Crystal, Case, Functional, Boron–fluorine distance for the bond that the reaction forms [angstrom], Mayer bond index of the B-F bond that the reaction creates
the reactant complex of the gas-phase ligand exchange SiH2F2 + BH3 → SiH3F + BH2F, singlet, ωB97X-D3(BJ), 2.94, 0.00